Simulation summary

Compound  Symmetry  Case  Theory  Remark  Mean electron mass [electron masses]  measured
In3AlP2As2  R3m  -  TPSS  -  0.04  -
β-Mg3As2  -  (10-10) in-plane biaxial strain of +1%  DFT-PBE  doubtful: the k-points may have missed a band edge, or a crossing of bands  0.26  -
ordered Ga0.8Al0.2N  R3m  shear strain of +1.12% between the [1-100] and [0001] directions  DFT-PBEsol  -  0.19  -
GaAlB2N4  Cm  -  r2SCAN+D3(BJ)  -  0.66  -
ReO3-type WO3  -  (110) in-plane biaxial strain of +1.5%  DFT-r2SCAN  doubtful  0.26  unstrained WO3 (P21/c): electron mass = 0.9 m_e (298 K, approximate value)
alpha-MgSO4  -  shear strain of +3.6% between the [010] and [100] directions  PBE+D3(BJ)  -  0.49  -
Au2AsPO8  C2  -  SCAN  -  2.98  -
K2TaNbO6  R3m  -  DFT-PBE  -  0.56  -
TiAsCl  P3m1  -  optB88-vdW  doubtful  1.31  -
ordered MoS0.25Se1.75  P3m1  (0001) in-plane biaxial strain of -2%  GFN1-xTB (tight binding)  -  0.87  -
ordered Ga0.5Al0.5As  Cm  -  PBEsol+D3(BJ)  -  0.09  -
wurtzite AlSb  P63mc  ε_biax = -4.5% in the (0001) plane, all other strains zero  DFT-PBEsol  -  0.27  unstrained AlSb (F-43m): electron mass = 0.3 m_e (mean value)
Sn3GeSi2N8  Pm  (001) in-plane biaxial strain of -1.2%  DFT-PBEsol  -  0.24  -
CsYCdN2  P-4m2  -  DFT-PBEsol  doubtful: the gap is so narrow that the bands may be inverted  0.23  -
Sr2HfZrO6  Amm2  -  DFT-PBE  -  0.71  -
wurtzite GaP  -  +0.8% axial strain in the [11-20] direction  PW91  -  0.18  unstrained GaP (zincblende, F-43m): electron mass = 0.35 m_e
SnSi5C6  Cm  (001) in-plane biaxial strain of -3%  GFN1-xTB (tight binding)  doubtful  0.42  -
corundum-type Rh2O3  -  ε_biax = +3% in the (0001) plane, all other strains zero  r2SCAN+D3(BJ)  -  2.16  -
ScAl3N4  Cm  -  DFT-PBE  -  0.32  -
NaZnCO3F  P-6m2  at a pressure of 4 GPa  DFT (LDA)  -  0.43  -
Ga5AlP5As  Cm  (001) in-plane biaxial strain of -0.5%  vdW-DF2  doubtful  0.28  -
Zn5Ge3O8  Cm  at 1 GPa  GLLB-SC  -  0.26  -
TlBiSe2  R-3m  -  DFT-PBE  doubtful: the gap is so narrow that the bands may be inverted  0.10  -
K2PbSnF6  P4/mmm  -  DFT-PBEsol  doubtful  0.73  -
InGaSSe  -  isolated sheet, strained +1% along both in-plane axes  DFT-r2SCAN  -  0.21  -
PbSrZrSnO6  P4/mmm  -  mBJ  -  0.49  -
ilmenite-type MgSnO3  -  -  DFT-PBE  -  0.29  -
Pb2HfSnO6  Pmm2  -  optB88-vdW  -  0.45  -
ScPS4  I-4  -  DFT-PBEsol  -  3.28  -
ordered Ga0.75Al0.25Sb  R3m  -  DFT (LDA)  doubtful: the gap is so narrow that the bands may be inverted  0.02  -
HfGeSi2O8  Immm  -  DFT-PBEsol  -  0.37  -
Hf2Zr2GeO10  R-3m  -  DFT-r2SCAN  -  2.94  -